Simulation summary

transition-state theory on optB88-vdW//r2SCAN+rVV10 predicts that the reaction [C4H7O]* + Ru(tmm)(CO)3 → [C4H7O]Ru(tmm)(CO)2* + CO (Ru(tmm)(CO)3 = tricarbonyl(trimethylenemethane)ruthenium) at a full inhibitor layer of butanal (bound by butanal → C4H7O* + ½ H2; 4.0 per nm²) on W (110), bare (1.48 nm² supercell, gas pressure 10 Pa) (remark: not checked against measurements; from a constrained structure, not a true saddle; with estimated vibrations) has a log10 of the first-order rate constant for reaction of the adsorbed species, in s⁻¹, at 250 °C of -17.7.
r2SCAN-D4//ωB97X-D3(BJ) gives gaseous MoF(OH) (name: fluoro(hydroxo)molybdenum) (remark: not checked against measurements) an IP_vert of 8.34 eV, an adiabatic ionization energy of 7.82 eV and a vertical electron affinity (VEA) of 0.57 eV.
r2SCAN-D4//ωB97X-D3(BJ) gives the gas-phase electron-impact dissociative ionization IrHF$_3$ + e⁻ → F⁺ + IrHF$_2$ + 2e⁻ (remark: not checked against measurements) a thermodynamic threshold (T = 0 K) of 20.55 eV.
HSE06 ΔSCF on r2SCAN geometries predicts that a Ga atom (neighbours O at 1.85, 1.91, 1.96, 1.98 and 2.00 Å; nearest metal Zn at 2.95 Å; 2.64 Å from the defect) at interstitial H (charge +1; as a hydroxyl; nearest metals Zn at 2.4 Å, In at 2.5 Å, Ga at 2.6 Å, Ga at 2.9 Å and In at 2.9 Å) in In-Ga-Zn oxide (amorphous, 3:1:2 metal atomic ratio) (remark: not checked against measurements; a learned potential made the glass; includes a lasting rearrangement of the glass; without the cell's charged background, about 0.2 eV higher per unit of positive charge) has a Ga 2p XPS binding energy shift vs. the mean over Ga atoms in the defect-free film of -0.50 eV.
harmonic transition-state theory on rev-vdW-DF2 gives the dissociation of adsorbed Ti(C$_2$H$_4$)Cl$_3$ into adsorbed TiCl$_3$ and C$_2$H$_4$ on the Al-terminated Al$_3$Ti(110) surface (remark: this method missed its lab check on barriers) a decadic logarithm of the forward rate coefficient in s⁻¹ at 200 °C of 7.2, a decadic logarithm of the forward rate coefficient in s⁻¹ at 300 °C of 8.3, a decadic logarithm of the forward rate coefficient in s⁻¹ at 400 °C of 9.0 and a common logarithm of the rate constant of the back reaction in s⁻¹ per site, at 300 °C and unit coverages of 11.9.
PBEsol ΔSCF on r2SCAN geometries predicts that an O atom (bonded to 3 Al at 1.85 to 1.86 Å; 4.0 Å into the amorphous Al2O3 from the electrode's outer plane) in a stack of amorphous Al2O3 between W(110) electrodes (remark: atoms' shifts narrowly missed their lab check; one small model of the interface; the stack has a lower, rebuilt form; the shift's zero is unsure by a few tenths of an eV) has an E$_B$ − ⟨E$_B$⟩ for O 1s (average taken in amorphous Al$_2$O$_3$, 3–5.5 Å from the metal) of -0.14 eV, an O 1s core-level shift in the initial-state approximation with respect to the mean line in the amorphous Al$_2$O$_3$ between 3 and 5.5 Å from the metal of 0.05 eV and a core-hole screening contribution to the O 1s shift with respect to the average line in the amorphous Al$_2$O$_3$ between 3 and 5.5 Å from the metal of -0.19 eV.
r2SCAN+rVV10 gives the reaction RuCp2 → C10H9Ru* + H* (by C-H scission; RuCp2 = bis(cyclopentadienyl)ruthenium) at a full inhibitor layer of 3-hexyne (bound by hexyne → C6H9* + ½ H2; 3.2 per nm²), less one molecule per cell, on Ru (0001), bare (1.57 nm² supercell) (remark: not checked against measurements; an unconfirmed saddle) a transition-state energy relative to the separated reactants of 0.60 eV, an activation barrier from the adsorbed state of 1.19 eV and an increase in TS energy caused by the inhibitor, relative to the uninhibited surface, each at its best site of 2.68 eV.
PBE0-D3(BJ)//ωB97X-D3(BJ) gives the gas-phase electron-impact dissociative ionization IrBr(CO)$_3$ + e⁻ → Br⁺ + Ir(CO)$_3$ + 2e⁻ (remark: not checked against measurements) a thermodynamic threshold (T = 0 K) of 15.22 eV.
HSE06 ΔSCF on r2SCAN+rVV10 geometries gives an F atom (bonded to 2 Ti of the surface) of reacted MoF6 (split into F5MoO (with O from the slab, on Ti) and F (on Ti)) on hydroxylated anatase TiO$_2$ (001) facet with 4.7 singly coordinated OH groups per nm² (adsorption density 0.78 nm⁻²) (remark: not checked against measurements; the real surface's full reconstruction is left out; other products may be lower) a F 1s binding energy shift relative to F bonded to Mo in gas-phase MoF$_6$ of -2.77 eV.
LAK + a wind-force scattering model predicts that the impurity-diffusion jump of one silver atom into a neighboring aluminum vacancy in Al (Fm$\bar{3}$m, #225) (jump vector (0, 0.5, 0.5) in fractional coordinates, jump length 2.83 Å) (remark: the same calculation in r2SCAN missed its lab check) has an electron-wind parameter K = ρZ_wind for I ∥ jump vector, counted negative when the wind drives the atom along the electron flow of -77 μΩ cm.
HSE06 on r2SCAN+rVV10 geometries predicts that antipolar orthorhombic (Pbca) HfO2 with Sc on 6.25% of the cation sites and Nb on 6.25% of the cation sites (stress-free, one quasi-random Hf28Sc2Nb2O64 cell) (remark: not checked against measurements) has an energy difference from the polar Pca2_1 phase, E − E(Pca2_1) of -9.9 meV per formula unit.
r2SCAN-D4//ωB97X-D3(BJ) gives the gas-phase dissociation SbH2(NHMe) → SbH2 + NHMe (remark: not checked against measurements) a BDE(0 K) of 2.08 eV.
HISS predicts that the vacancy-C pair ($\mathrm{V_{Ge}}$–$\mathrm{C_{Ge}}$) in diamond-cubic Ge (total magnetic moment 1 μB for q = -1 and 2 μB for q = -2) (remark: the spin is unsure; such values missed their lab check) has a classical (Franck-Condon) emission energy for radiative electron capture at charge -1 of 0.37 eV, an E$_{abs}$ for electron photoemission to the conduction band from q = -2 (vertical) of 0.60 eV, a vertical emission energy for recombination of a valence band hole with the defect in charge state -2 of 0.46 eV and a vertical photoionization energy for hole emission from charge state -1 of 0.70 eV.
ωB97M(2)//PBE0-D3(BJ) predicts that the gas-phase reaction Cu(nacnac)(NH3) → Cu(nacnac) + NH3 (nacnac: N,N'-dimethyl-2,4-pentanediiminato) (remark: this method missed its lab check) has a bond dissociation energy at 298 K (as an enthalpy) of 73.6 kJ/mol.
a collision-limit estimate on ωB97M(2)//PBE0-D3(BJ) gives the gas-phase reaction SiMe3(iPr) → SiMe3 + iPr (remark: not checked against measurements) an upper limit of log10 k∞ (k∞ in s⁻¹) at 200 °C of -19.9, an upper limit of log10 k∞ (k∞ in s⁻¹) at 300 °C of -13.0 and an upper limit of log10 k∞ (k∞ in s⁻¹) at 400 °C of -8.2.
LC-ωPBE-D3(BJ)/SMD//B3LYP-D4 gives the aqueous cleavage of the Ge-H bond of GeH(GeH3)(OH)-H (a cluster model of germanium) by OH⁻ (3 further explicit waters, etchant at 1 mol/L, associative path) (remark: this method missed its lab check) a free energy of the pre-reaction complex with respect to the isolated reactants at 25 °C of 18.5 kJ/mol, a Gibbs free energy of the first transition state (Ge-O bond formation and H transfer) relative to the separated reactants at 25 °C of 43.6 kJ/mol, a Gibbs free energy of the first intermediate (adduct) relative to the separated reactants at 25 °C of 38.3 kJ/mol, a Gibbs free energy of TS2 (Ge–H bond cleavage) relative to the separated reactants at 25 °C of 115.9 kJ/mol, a ΔG(IM2) relative to isolated reactants (bond cleaved, new group on central atom, T = 25 °C) of 96.2 kJ/mol and a G(TS3, H transfer) − G(isolated reactants) at 25 °C of 101.0 kJ/mol.
LAK with a full core hole on r2SCAN geometries predicts that an O atom (neighbours Ga at 1.81 Å (which has 4 O), Ga at 1.84 Å (4 O), Zn at 1.92 Å (4 O)) in a-InGaZnO$_4$ model prepared by cooling at 3 K/ps (undefected host, quenched structure no. 4, broadening width 1 eV, energies corrected to reproduce the experimental peak in ZnO) (remark: not checked against measurements; a learned potential made the glass) has an O K-edge absorption cross section at the 1st of 3 peaks of 1.11 Mb, a cross section at the 2nd of 3 maxima in the O K-edge NEXAFS of 0.79 Mb and an oxygen K-edge X-ray absorption cross section at peak 3 of 3 of 0.42 Mb.
PBEsol + a Boltzmann size-effect model predicts that CaZn5 (P6/mmm) (averaged over orientations, single crystal with fully diffuse surfaces) (remark: not checked against measurements; its bulk resistivity comes from a calculation that missed its lab check) has a ρ$_{film}$ (5 nm, 295 K) of 24.6 μΩ cm, a ρ$_{film}$ (10 nm, 295 K) of 18.4 μΩ cm, a ρ$_{film}$ (20 nm, 295 K) of 15.2 μΩ cm and a ρ$_{film}$ (50 nm, 295 K) of 13.4 μΩ cm.
r²SCAN predicts that an O atom (bonded to 3 In at 2.10 to 2.20 Å) in amorphous In-Ga-Zn oxide (In:Ga:Zn = 10:1:1) (defect-free, quenched sample 4) (remark: such values missed their lab check; a learned potential made the glass) has a C_Q (e²qQ/h) of ¹⁷O of 5.23 MHz and an electric-field-gradient (EFG) asymmetry η of 0.61.
transition-state theory on r2SCAN+rVV10 gives the reaction N-H* + Ru(EtCp)2 → N-Ru(EtCp)* + EtCpH (Ru(EtCp)2 = bis(ethylcyclopentadienyl)ruthenium) at a full inhibitor layer of butanoic acid (bound by nPrCOOH + NH2* → C4H7O2* + NH3; 4.3 per nm²), less one molecule per cell, on amorphous Si3N4 with 4.3 NH2 and 4.3 NH per nm² (1.16 nm² cell, gas at 10 Pa) (remark: not checked against measurements; an unconfirmed saddle; its edge-sharing tetrahedra may be unusually reactive; one patch of a glass that a learned potential made; the slab has a lower form; with estimated vibrations) an activation energy of the reaction from the adsorbed state, from the local Arrhenius slope at 250 °C of 3.91 eV, a log10 of the prefactor of the reaction from the adsorbed state in s⁻¹ at 250 °C of 12.9, a log10 of the first-order rate constant for reaction of the adsorbed species, in s⁻¹, at 250 °C of -24.7, a base-10 logarithm of the reverse rate coefficient in s⁻¹ at 250 °C of 2.5 and a log10 of the reactive uptake coefficient at 250 °C of -36.4.
r2SCAN on r2SCAN+rVV10 geometries predicts that Si-for-Hf substitution at the (100)-plane 180° ferroelectric domain wall in o-phase (Pca2_1) Hf$_{0.5}$Zr$_{0.5}$O$_2$ (same tetragonal pattern in both domains, no polar-layer offset, cation species alternating by plane along [001], defect charge 0, site (0, 0, 0) of the nonpolar parent cell, wall area per defect 51 Å²) (remark: not checked against measurements; the defect partly reverses its neighbours; the wall slides freely from some places; the fixed cell favours places midway through a step; the wall is held partway through a step, so it depends on the defects' spacing) has a defect binding energy at the domain wall, where positive values favor binding of 0.288 eV.
r2SCAN-D4//ωB97X-D3(BJ) predicts that the gas-phase dissociative ionization e⁻ + CH2OMe → HCHO + CH3⁺ + 2 e⁻ (parent molecule: methoxymethyl radical) (remark: not checked against measurements) has a thermodynamic threshold (T = 0 K) of 10.56 eV.
r2SCAN+rVV10 predicts that the reaction Hf-N + HF → Hf-F + H-N of one molecule with one Hf-N bond in vitreous Hf$_2$Si$_2$O$_5$N$_2$ (at one 2.33 Å bond picked for a low transition state, with the attacked Hf bonded to 3 N and 2 O, and the leaving N to 2 Si and 2 Hf at angles of 85°, 87° and 141° to the bond) (remark: this method missed its lab check on reaction energies; a learned potential made the glass; other bonds change too; the search is unsure in glasses with a metal; the molecule falls apart with no barrier; the attacked bond doesn't fully break) has a reaction free energy ΔG (T = 25 °C, p = 1 bar for each gas) of -1.07 eV, a reaction free energy ΔG (T = 400 °C, p = 1 bar for each gas) of -0.47 eV and a reaction free energy ΔG (T = 900 °C, p = 1 bar for each gas) of 0.29 eV.
r2SCAN-D4//ωB97X-D3(BJ) gives the reactant complex of the gas-phase ligand exchange Rh(CH2CHCH2)3 + AlH3 → RhH(CH2CHCH2)2 + AlH2(CH2CHCH2) (singlet) (remark: not checked against measurements) a 298 K enthalpy referenced to the isolated reactants of -61.5 kJ/mol.
r2SCAN with HSE06 band edges predicts that Y replacing Si in 4H-SiC (2a site, 4-fold coordinated by C, average neighbour distance 1.88 Å, with elemental reservoirs) (remark: not converged with the cell's size; not checked against measurements) has a formation energy (E$_F$ = E$_g$/2) of 3.50 eV and a q minimizing the formation energy E$_f$(q) at E$_F$ = E$_g$/2 above the VBM of -1 e.
r2SCAN-D4//ωB97X-D3(BJ) predicts that O⁻ production by DEA to gas-phase WOCl$_2$ with WCl$_2$ as the neutral fragment (remark: not checked against measurements; a ground state's spin is unsure) has a thermodynamic threshold (T = 0 K) of 6.34 eV.
HSE gives Sc on Al's site in wurtzite AlN (P63mc) (in its lowest form at each charge) (remark: not checked against measurements) a V$_{rel}$ (q = 0) of 7.0 Å^3, a rate of change of formation energy with (001) in-plane biaxial tensile strain at charge 0 of -180 meV/% and a strain derivative of the defect formation energy under uniaxial tension along [100], charge state 0 of -64 meV/%.
B2GP-PLYP-D3(BJ)//ωB97X-D3(BJ) gives gaseous Mg(OAc)2 (name: bis(acetato)magnesium) (remark: not checked against measurements; the ion is at best metastable) an EA_adiab of -0.13 eV and an E(neutral) − E(anion) at the anion's equilibrium geometry of 0.76 eV.
PBE0-D3(BJ)//ωB97X-D3(BJ) predicts that gaseous LuH2 (name: lutetium dihydride) (remark: not checked against measurements) has an IP_vert of 6.57 eV, an adiabatic ionization energy of 6.48 eV, a vertical electron affinity (VEA) of 0.78 eV, an EA_adiab of 0.85 eV and an E(neutral) − E(anion) at the anion's equilibrium geometry of 0.92 eV.
r2SCAN ΔSCF on r2SCAN+rVV10 geometries gives a C atom (in CH3; bonded to 3 H, and to 3 Mo of the surface; one of 2 alike) of the adsorbed product of the step AlMe2* → AlMe* + Me* (earlier: AlMe3 monomer dissociates at its bond to Me) on bare (110)-oriented molybdenum surface (adsorption density 0.89 nm⁻²) (remark: not checked against measurements; the product may have lower forms) a C 1s XPS chemical shift vs. gas-phase Al(CH3)3 (its C bonded to 3 H and Al), corrected by adding the work function of the surface without the adsorbate of -0.65 eV, an initial-state part of the C 1s shift (relative to C bonded to 3 H and Al in gaseous AlMe3, after adding the adsorbate-free surface's work function) of 2.63 eV and a final-state (screening) part of the C 1s shift (relative to C bonded to 3 H and Al in gaseous AlMe3, after adding the adsorbate-free surface's work function) of -3.28 eV.
RPBE//rev-vdW-DF2 predicts that the Co(CH$_2$CHCH$_2$)/CoSi(100) adsorption system (Co/Si-terminated, precovered with 15.4 Si atoms nm⁻²) (surface cell area 1.17 nm²) (remark: the same calculation in rev-vdW-DF2 missed its lab check on clean surfaces; the surface itself rearranges; the layer rearranges into a higher form than its reference, and a lower one may exist) has an E$_f$ [reference phases: Co(s), CH$_4$(g), H$_2$(g)] of 2.36 eV and a ΔΔE_ads vs. clean surface (positive = weaker binding) of -0.98 eV.
harmonic transition-state theory on rev-vdW-DF2 gives MoOBr$_4$* → MoOBr$_3$* + Br* on the Si-terminated tetragonal MoSi$_2$(112) surface (remark: this method missed its lab check on barriers; the surface itself rearranges; further bonds break past the saddle) a decadic logarithm of the forward rate coefficient in s⁻¹ at 200 °C of 11.6, a decadic logarithm of the forward rate coefficient in s⁻¹ at 300 °C of 11.8 and a decadic logarithm of the forward rate coefficient in s⁻¹ at 400 °C of 12.0.